Formula; Symmetry; Method; E_form [eV atom⁻¹]
Nb5Si2; P42/nmc; r2SCAN; -0.40
ZrNb₂O₅; #186; r2SCAN; -2.76
perovskite YGaO₃; #62; r2SCAN; -3.00
Sn₂SbO₆; #5; r²SCAN+rVV10; -1.81